Calculated properties

* Sc4HfN4 (R-3m), (10-11) surface, 8.2 Å film: r²SCAN vacuum work function 3.47 eV
* InMnTi₂ (P4/mmm, #123), (110) face, film thickness 8.5 Å: r²SCAN vacuum work function 4.54 eV
* PdSr₃Ba₂ (Immm, #71), (100) face, film thickness 8.8 Å: rev-vdW-DF2 vacuum work function 2.49 eV
* AgPS (Pnma), (100) surface, 17.7 Å film: DFT-LDA vacuum work function 4.78 eV
* D1a Ni₄W, (101) face, film thickness 11.9 Å: OFR2 vacuum work function 4.72 eV
* Ir2Al8Ge (C2/m), (010) surface, 21.4 Å film: r2SCAN+SOC vacuum work function 4.38 eV
* ZnSc₂N (Cmcm, #63), (001) face, film thickness 8.8 Å: GAM vacuum work function 3.38 eV
* AuNiTi₂ (P4mm, #99), (110) face, film thickness 6.7 Å: r²SCAN vacuum work function 4.37 eV
* LaSrTeSe (R3m, #160), (112̄0) face, film thickness 6.6 Å: GGA-PBEsol vacuum work function 2.69 eV
* Y₃AsS₂ (P3̄m1, #164), (112̄0) face, film thickness 7.9 Å: DFT-LDA vacuum work function 3.38 eV
* Cu₃Pt₄W (I4/mmm, #139), (100) face, film thickness 5.8 Å: GGA-PBEsol vacuum work function 5.25 eV
* Cu₃YSr₂O₆ (P4/mmm, #123), (101) face, film thickness 7.1 Å: HSE vacuum work function 3.64 eV
* Nb4GaC2P (P-6m2), (11-20) surface, 8.0 Å film: v2-sregTM vacuum work function 3.85 eV
* Sc3Se2S2 (C2/m), (001) surface, 12.8 Å film: GGA-PBEsol vacuum work function 4.43 eV
* Ni₂As (Fm3̄m, #225), (111) face, film thickness 12.5 Å: r²SCAN vacuum work function 4.81 eV
* IrFeB, (100)-cut slab, approximately 8 Å thick, indexed in the unit cell of the ordered structure: r²SCAN vacuum work function 4.85 eV
* MoScB₂ (Amm2, #38), (010) face, film thickness 4.9 Å: GGA-PBEsol vacuum work function 3.62 eV
* VTi₃CN₃ (R3m, #160), (112̄0) face, film thickness 7.4 Å: vdW-DF-C09 vacuum work function 3.23 eV
* InSe₂, neutral Se_In center in a sheet, 24-atom supercell: DFT-LDA (remark: doubtful) vacuum work function 5.67 eV
* ZnCoY₂ (Fm3̄m, #225), (110) face, film thickness 7.2 Å: r2SCAN+rVV10 vacuum work function 3.41 eV
* Ba2Ca3Ag2 (C2/m), (110) surface, 12.6 Å film: HSE vacuum work function 2.51 eV
* Sn₂InNi₂, (100)-cut slab, film thickness ca. 9 Å, Miller indices {100} in the underlying tetragonal lattice, Bi substitution at the outermost Sn positions: HISS+SOC vacuum work function 4.25 eV
* CaPd4In2 (P42/mnm), (100) surface, 3.9 Å film: optB88-vdW vacuum work function 4.27 eV
* AuMgCa₂ (P4/mmm, #123), (110) face, film thickness 10.2 Å: SG4 vacuum work function 2.76 eV
* In₄MgSr₅, (110)-cut slab, ≈9 Å thick, In → Hg substitution at the outermost In sites: HSE vacuum work function 2.79 eV
* BaGa5, (10-10) film, about 8 Å thick, with Al for the outermost Ga: HSE vacuum work function 4.09 eV
* Cu₇Au₃ (C2/m, #12), (100) face, film thickness 13.3 Å: r²SCAN vacuum work function 4.66 eV
* AuLaN (P4/nmm, #129), (100) face, film thickness 5.5 Å: r²SCAN vacuum work function 2.95 eV
* PdTl2 (I4/mcm), (101) surface, 4.4 Å film: SG4 vacuum work function 3.79 eV
* inverse trirutile Cr2WO6 (P42/mnm), (100) surface, 6.8 Å film: GGA-PBEsol (remark: not the ground state) vacuum work function 5.39 eV
* Al₅Ni₂La (Immm, #71), (010) face, film thickness 17.5 Å: GGA-PBEsol vacuum work function 4.03 eV
* Pd₃CrTi₄ (P4/mmm, #123), (110) face, film thickness 6.2 Å: GGA-PBEsol vacuum work function 4.32 eV